Computed values

Crystal & Case & Functional & Remark & Electron affinity [eV] \\
\hline
SnPt2S2Te3Se & sheet, -2.4% uniaxial strain along a shortest lattice vector & vdW-DF-cx & doubtful & 4.29 \\
Sn3ZnO4 & nanosheet, in-plane strain: +3%, biaxial & GGA-PBEsol & doubtful & 2.79 \\
ordered Cd0.5Zn0.5Cl2 & nanosheet, in-plane strain: +1%, biaxial & PW91 & - & 4.01 \\
WS2 & sheet & r2SCAN+rVV10 & - & 3.98 \\
Re3Te2Se2Br & sheet, +1.5% biaxial strain in its plane & GGA-PBEsol & - & 5.02 \\
LaYGeI2 & nanosheet & HSE06@PBE & doubtful & 4.23 \\
ordered AlSe0.5S0.5 & nanosheet, in-plane strain: +1%, biaxial & revPBE & doubtful & 3.90 \\
BiSbSe3 & nanosheet & LDA & doubtful & 5.24 \\
Hf2TiS6 & nanosheet, in-plane strain: -1.5%, biaxial & GGA-PBEsol & - & 5.60 \\
PbO & nanosheet, in-plane strain: -2%, biaxial & GGA-PBE & - & 1.95 \\
ordered W0.5Mo0.5O3 & nanosheet, in-plane strain: +1.2%, biaxial & r²SCAN & doubtful & 7.95 \\
GeSe & nanosheet, in-plane strain: +1.5%, biaxial & r²SCAN & - & 3.33 \\
ordered MoSe0.5Te1.5 & nanosheet, uniaxial Δa/a0 = +0.5%, with a the shortest lattice vector & r²SCAN & doubtful & 4.07 \\
SnGeRhVTe6 & nanosheet, in-plane strain: +2.4%, biaxial & GGA-PBE & doubtful & 4.81 \\
BiSb3Se4Te2 & nanosheet, in-plane strain: -0.8%, biaxial & HSE06@PBE & - & 4.49 \\
PbSe & nanosheet & optB88-vdW & doubtful & 4.57 \\
LiBr & nanosheet & revTPSS & - & 1.64 \\
GeSb2SeTe3 & nanosheet & HSE & doubtful & 4.88 \\
GeTaVS6 & nanosheet, uniaxial strain of +6% in the sheet plane, transverse to the shortest primitive vector & GGA-PBEsol & - & 5.52 \\
RuMnCl6 & nanosheet & RPBE & doubtful & 5.72 \\
AsSbSe3 & nanosheet & GGA-PBEsol & doubtful & 4.69 \\
InSbTe3 & sheet, -1.5% biaxial strain in its plane & GGA-PBEsol & doubtful & 4.51 \\
ordered Hg0.5Zn0.5Br2 & nanosheet & HSE06@PBE & - & 4.29 \\
ScSbSe3 & nanosheet & GGA-PBEsol & doubtful & 3.93 \\
HfZrS2Se2 & sheet & revPBE & - & 5.15 \\
Pd2TeSeS2 & sheet, +2% biaxial strain in its plane & PBE0@PBE & doubtful & 4.03 \\
ZrPtS4 & nanosheet & GGA-PBEsol & - & 5.31 \\
ordered W0.5Mo0.5Se2 & nanosheet, in-plane strain: +2%, biaxial & WC & - & 3.98 \\
SnO & nanosheet & HSE & - & 2.10 \\
ordered GaSe0.5S0.5 & nanosheet & PBEsol+SOC & doubtful & 3.93 \\
ordered HfS1.5Se0.5 & nanosheet & GGA-PBE & - & 5.15 \\
GeS & nanosheet, in-plane strain: -0.75%, biaxial & HSE06@PBE & - & 3.11 \\